Crystal  Space group  Case  Functional  Remark  Result
GaIn2  #12  (11-2) surface plane  r2SCAN+rVV10  perhaps lowered by a distortion  E_surf 0.53 J m⁻²
InSb4Te7  #164  -  DFT (r2SCAN)  -  magnetic moment 0.00 Bohr magnetons per atom